Computed values

At the PBEsol ΔSCF on r²SCAN+rVV10 geometries level, a surface Hf atom (bonded to 5 O and F, and to Cl of the adsorbate; 3.2 Å below the adsorbate-free surface's top heavy atom) beside reacted HCl (split into Cl (on Hf) and H (on O)) on F-terminated amorphous HfO2 (6.7 F nm⁻²) (coverage = 0.84/nm2) (remark: its lab check passed, but had no case like this; one small patch, and a learned potential made the glass; the surface is metastable, as it has a lower form; its calibration, in a metal, may not carry over; other products may be lower; less sure for a transition metal in a compound) shows a core-level Hf 4f7/2 binding energy (from the vacuum level of the adsorbate-free surface, calibrated to one measured line) of 22.01 eV.

At the r²SCAN level, a gallium–nitrogen defect pair (Ga_Mg–N_O) in MgO (magnesium oxide) (charge-state-specific ground-state geometry) (remark: the pair may not be bound; one charge would lose its carrier to a band; not checked against measurements) shows a transition level above valence band (+2/+1) of -0.23 eV, a pressure coefficient of the transition level's height above the valence band (+2/+1) of -18 meV/GPa and a pressure coefficient of the transition level's depth below the conduction band (+2/+1) of 79 meV/GPa.

According to r²SCAN, a Ga atom (bonded to 4 O; 3.64 Å from the defect) at an O vacancy (charge 0; the missing O was bonded to 1 In and 2 Ga; nearest metals In at 1.6 Å, Ga at 1.8 Å, Ga at 2.1 Å, In at 2.9 Å and In at 3.6 Å) in amorphous oxide with a metal composition of In:Ga:Zn = 2:3:1 (remark: such values missed their lab check; a learned potential made the glass) has a quadrupole coupling C_Q of ⁷¹Ga of -14.7 MHz and a field-gradient asymmetry η of 0.25.

According to RPBE//r²SCAN+rVV10, the removal of one surface atom as ZrO2(g) on initially bare ZrN(100) after substitution of 7.2 N per nm², each by 2 O (lateral cell area of 0.84 nm²) (remark: not checked against measurements; a rebuilt layer, which a real surface needn't reach; an upper bound) has a removal energy (at the easiest site found, with any ligands taken from the surface) of 6.46 eV.

At the LAK on r²SCAN geometries level, an O atom (bonded to 1 Ga and 3 Zn; 3.15 Å from the defect) at interstitial H (charge +1; as a hydroxyl; nearest metals Zn at 2.3 Å, Zn at 2.4 Å, Zn at 2.4 Å, Ga at 2.6 Å and Zn at 3.1 Å) in amorphous gallium-zinc oxide (1:5 Ga:Zn) (remark: such values missed their lab check; a learned potential made the glass; includes a lasting rearrangement of the glass) shows a quadrupole coupling C_Q of ¹⁷O of 3.45 MHz.

At the r²SCAN+rVV10 with HSE06 band edges level, an oxygen atom occupying an arsenic lattice site in ordered AlSb0.75As0.25 in P-43m (ordered compound, μ_i set to the pure elements) (remark: not checked against measurements) shows a formation energy with Fermi level in mid gap of -1.05 eV and a most stable charge with Fermi level in mid gap of 1 e.

At the r²SCAN+rVV10 level, AlN (wurtzite), Ca content 8.33% and Zr content 8.33% of cation sites ((0001) film biaxially strained by -2%, one Al40Ca4Zr4N48 SQS, P reversal in 48 f.u., lowest path found, path unconstrained) shows a volume per cation site (at the transition state) of 22.22 Å³, a c/a ratio (at the transition state) of 1.654 and a computed band gap (at the transition state) of 2.89 eV.

At the DFT-LDA level, the polar Pca2₁ phase of Hf0.5Zr0.5O2 with 6.25 cat.% Ba and 12.5 cat.% Ta (zero stress, single Hf13Zr13Ta4Ba2O64 SQS cell, homogeneous polarization switching with polar and spacer layers interchanged) (remark: not checked against measurements) shows an energy of the reversed state relative to the start, with the dopants left in place of 0.1 meV per formula unit and a spontaneous polarization (half the charge switched along c) of 52.1 μC/cm².

According to rev-vdW-DF2, *SiF3CH3 → *CH3 + *SiF3 on the Si-terminated (110) facet of Mo5Si3 (remark: not checked against measurements) has a reaction energy (each species adsorbed separately) of -0.42 eV.

According to r²SCAN, an O atom (bonded to 3 Zr at 2.08 to 2.22 Å; 2.7 Å from the defect's centre; 4.3 Å into the monoclinic ZrO2(010) from the electrode's outer plane) at an O vacancy (2.0 Å into the monoclinic ZrO2(010) from the electrode's outer plane) in a stack of MIM structure with a monoclinic ZrO2(010) dielectric and TiN(001) electrodes (remark: one small model of the interface; the stack has a lower, rebuilt form; the stack's own moments are left out) has a Bader charge of O (ground state) of -1.37 e.

At the RPBE//r²SCAN+rVV10 level, the reaction Zn(N2H4)2* + 2 F* → Zn vacancy + ZnF2(N2H4)2(g) at a top Zn atom (originally bonded to 5 F) on (110)-oriented ZnF2 surface (lateral cell area of 1.65 nm²) (remark: not checked against measurements; a state may be metastable) shows a desorption energy of the etch product of 1.95 eV.

At the RPBE ΔSCF on r²SCAN+rVV10 geometries level, a C atom (in C4H12NSi; bonded to 3 H and Si) of reacted SiMe2(NMe2)2 (split into C4H12NSi (on Ta), C2H5N (on Ta) and H (on Ta)) on clean Ta(110) (coverage = 0.81/nm2) (remark: its lab check passed, but had no case like this; other products may be lower) shows a core-level C 1s binding energy (from the Fermi level, calibrated to one measured line) of 284.20 eV.